Computed values

## amorphous Ga-Zn oxide (Ga:Zn = 2:1), O atom (bonded to 2 Ga and 1 Zn; 3.56 Å from the defect) at interstitial H (charge +1; as a hydroxyl; nearest metals Ga at 2.3 Å, Ga at 2.4 Å, Ga at 2.6 Å, Ga at 3.3 Å and Ga at 3.3 Å)
DFT (r2SCAN) results
remark: not checked against measurements; a learned potential made the glass; without the cell's charged background, about 0.2 eV higher per unit of positive charge; with the core hole its sign may differ
initial-state O 1s binding energy relative to the average for oxygen in the defect-free film: 0.45 eV
O 1s BE shift (initial state only, same atom, defective minus pristine): 0.03 eV

## a-InGaO (In:Ga = 1:2), O atom (bonded to 3 Ga; 3.01 Å from the defect) at an O vacancy holding two H (charge +2; as one H on metal and a hydroxyl; the missing O was bonded to 1 In and 2 Ga; nearest metals Ga at 1.9 Å, In at 2.2 Å, Ga at 2.5 Å, Ga at 2.8 Å and Ga at 3.6 Å)
DFT (r2SCAN) results
remark: not checked against measurements; a learned potential made the glass; without the cell's charged background, about 0.2 eV higher per unit of positive charge; with the core hole its sign may differ
initial-state O 1s binding energy relative to the average for oxygen in the defect-free film: 0.84 eV
O 1s BE shift (initial state only, same atom, defective minus pristine): 0.49 eV

## In-Ga-Zn oxide (amorphous, 4:1:1 metal atomic ratio), O atom (bonded to 2 In and 1 Ga; 3.16 Å from the defect) at an O vacancy holding one H (charge -1; as H on metal; the missing O was bonded to 3 In and 1 Zn; nearest metals In at 1.9 Å, Zn at 2.2 Å, In at 2.3 Å, In at 2.5 Å and Ga at 3.2 Å)
DFT (r2SCAN) results
remark: not checked against measurements; a learned potential made the glass; it may ionize in a larger cell; metals trap two of the electrons, and in HSE06 such forms are almost never as stable as charge +1; without the cell's charged background, about 0.2 eV higher per unit of positive charge; with the core hole its sign may differ
initial-state O 1s binding energy relative to the average for oxygen in the defect-free film: 0.06 eV
O 1s BE shift (initial state only, same atom, defective minus pristine): -0.03 eV

## a-InZnO (In:Zn = 1:3), O atom (bonded to 1 In and 4 Zn; 3.35 Å from the defect) at two interstitial H from a split H2 (charge 0; as one H on metal and a hydroxyl; the metals nearest to either H are Zn at 1.6 Å, Zn at 2.3 Å, Zn at 2.4 Å, Zn at 2.4 Å and Zn at 2.6 Å)
DFT (r2SCAN) results
remark: not checked against measurements; a learned potential made the glass; with the core hole its sign may differ
initial-state O 1s binding energy relative to the average for oxygen in the defect-free film: 0.25 eV
O 1s BE shift (initial state only, same atom, defective minus pristine): 0.08 eV

## amorphous In-Zn oxide (In:Zn = 1:1), O atom (bonded to 2 In and 2 Zn; 3.26 Å from the defect) at interstitial H (charge -1; as H on metal; nearest metals Zn at 1.6 Å, In at 2.0 Å, Zn at 2.4 Å, Zn at 2.7 Å and Zn at 3.1 Å)
DFT (r2SCAN) results
remark: not checked against measurements; a learned potential made the glass; usually not the lowest form at this charge; includes a lasting rearrangement of the glass; without the cell's charged background, about 0.2 eV higher per unit of positive charge; with the core hole its sign may differ
initial-state O 1s binding energy relative to the average for oxygen in the defect-free film: 0.19 eV
O 1s BE shift (initial state only, same atom, defective minus pristine): -0.13 eV

## amorphous Ga-Zn oxide (Ga:Zn = 5:1), O atom (bonded to 2 Ga and 2 Zn; 3.38 Å from the defect) at interstitial H (charge +1; as a hydroxyl; nearest metals Ga at 2.4 Å, Ga at 2.4 Å, Ga at 2.6 Å, Zn at 2.7 Å and Zn at 3.1 Å)
DFT (r2SCAN) results
remark: not checked against measurements; a learned potential made the glass; without the cell's charged background, about 0.2 eV higher per unit of positive charge; with the core hole its sign may differ
initial-state O 1s binding energy relative to the average for oxygen in the defect-free film: 0.59 eV
O 1s BE shift (initial state only, same atom, defective minus pristine): 0.48 eV

## In-Ga-Zn oxide (amorphous, 5:1:6 metal atomic ratio), O atom (bonded to 4 Zn; 2.50 Å from the defect) at an O vacancy holding two H (charge 0; as two H on metals; the missing O was bonded to 4 Zn; nearest metals Zn at 1.9 Å, Zn at 1.9 Å, Zn at 1.9 Å, Zn at 2.2 Å and Ga at 3.5 Å)
DFT (r2SCAN) results
remark: not checked against measurements; a learned potential made the glass; with the core hole its sign may differ
initial-state O 1s binding energy relative to the average for oxygen in the defect-free film: 0.19 eV
O 1s BE shift (initial state only, same atom, defective minus pristine): -0.47 eV

## amorphous In-Ga oxide (In:Ga = 2:1), O atom (bonded to 3 In and 1 Ga; 3.83 Å from the defect) at an O vacancy holding one H (charge -1; as H on metal; the missing O was bonded to 2 In and 1 Ga; nearest metals Ga at 1.8 Å, In at 2.0 Å, In at 2.4 Å, In at 3.4 Å and In at 3.5 Å)
DFT (r2SCAN) results
remark: not checked against measurements; a learned potential made the glass; it may ionize in a larger cell; metals trap two of the electrons, and in HSE06 such forms are almost never as stable as charge +1; includes a lasting rearrangement of the glass; without the cell's charged background, about 0.2 eV higher per unit of positive charge; with the core hole its sign may differ
initial-state O 1s binding energy relative to the average for oxygen in the defect-free film: 0.35 eV
O 1s BE shift (initial state only, same atom, defective minus pristine): -0.12 eV

## amorphous In-Ga-Zn oxide (In:Ga:Zn = 1:4:1), O atom (bonded to 1 In and 2 Ga; 3.74 Å from the defect) at an O vacancy holding one H (charge +1; as H on metal; the missing O was bonded to 1 In and 2 Ga; nearest metals Ga at 2.1 Å, In at 2.5 Å, Ga at 2.6 Å, Ga at 3.2 Å and Ga at 3.4 Å)
DFT (r2SCAN) results
remark: not checked against measurements; a learned potential made the glass; without the cell's charged background, about 0.2 eV higher per unit of positive charge; with the core hole its sign may differ
initial-state O 1s binding energy relative to the average for oxygen in the defect-free film: 0.55 eV
O 1s BE shift (initial state only, same atom, defective minus pristine): 0.02 eV

## In-Ga-Zn oxide (amorphous, 3:1:1 metal atomic ratio), O atom (neighbours Ga at 1.86 Å (which has 4 O), Zn at 1.92 Å (4 O), In at 2.09 Å (6 O); 2.47 Å from the defect) at an O vacancy holding two H (charge 0; as two H on metals; the missing O was bonded to 1 In and 2 Ga; nearest metals Ga at 2.0 Å, Ga at 2.2 Å, In at 2.7 Å, In at 3.4 Å and In at 3.6 Å)
DFT (r2SCAN) results
remark: not checked against measurements; a learned potential made the glass; with the core hole its sign may differ
initial-state O 1s binding energy relative to the average for oxygen in the defect-free film: -0.33 eV
O 1s BE shift (initial state only, same atom, defective minus pristine): 0.65 eV

## amorphous Ga-Zn oxide (Ga:Zn = 1:1), O atom (bonded to 1 Ga and 3 Zn; 3.82 Å from the defect) at an O vacancy holding one H (charge -1; as H on metal; the missing O was bonded to 2 Ga and 1 Zn; nearest metals Zn at 1.7 Å, Ga at 1.7 Å, Ga at 2.1 Å, Zn at 3.4 Å and Ga at 3.5 Å)
DFT (r2SCAN) results
remark: not checked against measurements; a learned potential made the glass; metals trap two of the electrons; without the cell's charged background, about 0.2 eV higher per unit of positive charge; with the core hole its sign may differ
initial-state O 1s binding energy relative to the average for oxygen in the defect-free film: 0.47 eV
O 1s BE shift (initial state only, same atom, defective minus pristine): 0.14 eV

## amorphous InGaZnO<sub>4</sub> (a-InGaZnO<sub>4</sub>), O atom (bonded to 2 Ga and 1 Zn; to 3 Ga and 1 Zn without the defect; 2.66 Å from the defect) at an O vacancy holding one H (charge -1; as H on metal; the missing O was bonded to 1 In, 2 Ga and 1 Zn; nearest metals Zn at 1.9 Å, Ga at 1.9 Å, In at 2.5 Å, Ga at 2.9 Å and Ga at 3.1 Å)
DFT (r2SCAN) results
remark: not checked against measurements; a learned potential made the glass; it may ionize in a larger cell; metals trap two of the electrons, and in HSE06 such forms are almost never as stable as charge +1; includes a lasting rearrangement of the glass; without the cell's charged background, about 0.2 eV higher per unit of positive charge; with the core hole its sign may differ
initial-state O 1s binding energy relative to the average for oxygen in the defect-free film: -0.22 eV
O 1s BE shift (initial state only, same atom, defective minus pristine): -0.39 eV

## amorphous In-Ga-Zn oxide (In:Ga:Zn = 2:1:2), O atom (bonded to 1 In, 1 Ga and 2 Zn; 3.73 Å from the defect) (the lower in shift of 2 such) at an O vacancy (charge +2; the missing O was bonded to 2 In and 1 Zn; nearest metals In at 1.7 Å, In at 2.4 Å, Zn at 2.8 Å, Ga at 3.1 Å and Zn at 3.5 Å)
DFT (r2SCAN) results
remark: not checked against measurements; a learned potential made the glass; without the cell's charged background, about 0.2 eV higher per unit of positive charge; with the core hole its sign may differ
initial-state O 1s binding energy relative to the average for oxygen in the defect-free film: -0.15 eV
O 1s BE shift (initial state only, same atom, defective minus pristine): -0.21 eV

## In-Ga-Zn oxide (amorphous, 3:2:1 metal atomic ratio), O atom (bonded to 2 In, 1 Ga and 1 Zn; 3.28 Å from the defect) at an O vacancy holding one H (charge +1; as H on metal; the missing O was bonded to 2 In and 2 Ga; nearest metals Ga at 1.8 Å, Ga at 2.1 Å, In at 2.5 Å, In at 2.6 Å and In at 3.6 Å)
DFT (r2SCAN) results
remark: not checked against measurements; a learned potential made the glass; without the cell's charged background, about 0.2 eV higher per unit of positive charge; with the core hole its sign may differ
initial-state O 1s binding energy relative to the average for oxygen in the defect-free film: 0.57 eV
O 1s BE shift (initial state only, same atom, defective minus pristine): 0.10 eV

## a-InZnO (In:Zn = 2:1), O atom (bonded to 1 In and 3 Zn; 3.51 Å from the defect) at an O vacancy (charge 0; the missing O was bonded to 3 In; nearest metals In at 1.3 Å, In at 1.7 Å, In at 3.4 Å, Zn at 3.5 Å and In at 3.5 Å)
DFT (r2SCAN) results
remark: not checked against measurements; a learned potential made the glass; the structure isn't a minimum in HSE06; it may ionize in a larger cell; includes a lasting rearrangement of the glass; with the core hole its sign may differ
initial-state O 1s binding energy relative to the average for oxygen in the defect-free film: 0.36 eV
O 1s BE shift (initial state only, same atom, defective minus pristine): -0.09 eV

## a-InGaO (In:Ga = 1:1), O atom (bonded to 4 In; 3.45 Å from the defect) at interstitial H (charge +1; as a hydroxyl; nearest metals In at 2.5 Å, In at 2.6 Å, In at 2.7 Å, Ga at 2.8 Å and Ga at 2.8 Å)
DFT (r2SCAN) results
remark: not checked against measurements; a learned potential made the glass; includes a lasting rearrangement of the glass; without the cell's charged background, about 0.2 eV higher per unit of positive charge; with the core hole its sign may differ
initial-state O 1s binding energy relative to the average for oxygen in the defect-free film: 0.27 eV
O 1s BE shift (initial state only, same atom, defective minus pristine): 0.21 eV

## amorphous In-Ga-Zn oxide (In:Ga:Zn = 1:3:6), O atom (bonded to 1 In, 2 Ga and 1 Zn; 3.71 Å from the defect) at two interstitial H from a split H2 (charge 0; as one H on metal and a hydroxyl; the metals nearest to either H are Zn at 1.7 Å, Zn at 1.8 Å, Ga at 2.3 Å, Zn at 2.5 Å and In at 2.7 Å)
DFT (r2SCAN) results
remark: not checked against measurements; a learned potential made the glass; with the core hole its sign may differ
initial-state O 1s binding energy relative to the average for oxygen in the defect-free film: 0.57 eV
O 1s BE shift (initial state only, same atom, defective minus pristine): 0.13 eV

## a-InGaO (In:Ga = 1:5), O atom (bonded to 1 In and 2 Ga; 3.75 Å from the defect) at interstitial H (charge +1; as a hydroxyl; nearest metals Ga at 2.3 Å, Ga at 2.5 Å, Ga at 2.5 Å, Ga at 2.7 Å and Ga at 3.2 Å)
DFT (r2SCAN) results
remark: not checked against measurements; a learned potential made the glass; without the cell's charged background, about 0.2 eV higher per unit of positive charge; with the core hole its sign may differ
initial-state O 1s binding energy relative to the average for oxygen in the defect-free film: 0.62 eV
O 1s BE shift (initial state only, same atom, defective minus pristine): 0.30 eV

## amorphous In-Ga-Zn oxide (In:Ga:Zn = 2:1:3), O atom (bonded to 1 In, 1 Ga and 1 Zn; 2.69 Å from the defect) at an O vacancy with one H 2.2 Å away (charge -1; as H on metal; the missing O was bonded to 1 Ga and 2 Zn; the metals nearest to the vacant site are In at 1.6 Å, In at 1.8 Å, Ga at 2.5 Å, Zn at 2.6 Å and Zn at 3.2 Å)
DFT (r2SCAN) results
remark: not checked against measurements; a learned potential made the glass; the structure isn't a minimum in HSE06; metals trap two of the electrons, and in HSE06 such forms are almost never as stable as charge +1; includes a lasting rearrangement of the glass; without the cell's charged background, about 0.2 eV higher per unit of positive charge; with the core hole its sign may differ
initial-state O 1s binding energy relative to the average for oxygen in the defect-free film: -0.30 eV
O 1s BE shift (initial state only, same atom, defective minus pristine): -0.07 eV

## a-GaZnO (Ga:Zn = 1:2), O atom (bonded to 1 Ga and 3 Zn; 2.89 Å from the defect) at interstitial H (charge +1; as a hydroxyl; nearest metals Ga at 2.5 Å, Zn at 2.6 Å, Zn at 2.7 Å, Ga at 2.8 Å and Zn at 3.0 Å)
DFT (r2SCAN) results
remark: not checked against measurements; a learned potential made the glass; includes a lasting rearrangement of the glass; without the cell's charged background, about 0.2 eV higher per unit of positive charge; with the core hole its sign may differ
initial-state O 1s binding energy relative to the average for oxygen in the defect-free film: 0.41 eV
O 1s BE shift (initial state only, same atom, defective minus pristine): 0.14 eV

## In-Ga-Zn oxide (amorphous, 2:3:1 metal atomic ratio), O atom (bonded to 1 In, 2 Ga and 1 Zn; 3.65 Å from the defect) at interstitial H (charge -1; as H on metal; nearest metals In at 1.9 Å, In at 2.0 Å, Ga at 2.7 Å, In at 3.1 Å and Zn at 3.2 Å)
DFT (r2SCAN) results
remark: not checked against measurements; a learned potential made the glass; usually not the lowest form at this charge; includes a lasting rearrangement of the glass; without the cell's charged background, about 0.2 eV higher per unit of positive charge; with the core hole its sign may differ
initial-state O 1s binding energy relative to the average for oxygen in the defect-free film: 0.52 eV
O 1s BE shift (initial state only, same atom, defective minus pristine): 0.02 eV

## In-Ga-Zn oxide (amorphous, 1:1:2 metal atomic ratio), O atom (bonded to 1 In, 1 Ga and 2 Zn; 3.15 Å from the defect) at interstitial H (charge -1; as H on metal; nearest metals Zn at 1.8 Å, Zn at 1.8 Å, Zn at 2.5 Å, Zn at 2.7 Å and In at 3.0 Å)
DFT (r2SCAN) results
remark: not checked against measurements; a learned potential made the glass; usually not the lowest form at this charge; without the cell's charged background, about 0.2 eV higher per unit of positive charge; with the core hole its sign may differ
initial-state O 1s binding energy relative to the average for oxygen in the defect-free film: 0.26 eV
O 1s BE shift (initial state only, same atom, defective minus pristine): -0.04 eV

## In-Ga-Zn oxide (amorphous, 3:1:2 metal atomic ratio), O atom (bonded to 3 In and 1 Zn; 3.70 Å from the defect) at interstitial H (charge -1; as a hydroxyl; nearest metals Ga at 2.6 Å, In at 2.7 Å, In at 2.7 Å, Zn at 2.8 Å and Zn at 2.8 Å)
DFT (r2SCAN) results
remark: not checked against measurements; a learned potential made the glass; metals trap two of the electrons, and in HSE06 such forms are almost never as stable as charge +1; includes a lasting rearrangement of the glass; without the cell's charged background, about 0.2 eV higher per unit of positive charge; with the core hole its sign may differ
initial-state O 1s binding energy relative to the average for oxygen in the defect-free film: 0.23 eV
O 1s BE shift (initial state only, same atom, defective minus pristine): -0.06 eV

## In-Ga-Zn oxide (amorphous, 1:3:2 metal atomic ratio), O atom (bonded to 2 In and 1 Ga; 3.26 Å from the defect) at an O vacancy (charge 0; the missing O was bonded to 1 In, 1 Ga and 2 Zn; nearest metals In at 1.5 Å, Zn at 1.8 Å, Ga at 2.0 Å, Zn at 2.5 Å and Ga at 3.6 Å)
DFT (r2SCAN) results
remark: not checked against measurements; a learned potential made the glass; with the core hole its sign may differ
initial-state O 1s binding energy relative to the average for oxygen in the defect-free film: -0.72 eV
O 1s BE shift (initial state only, same atom, defective minus pristine): -0.17 eV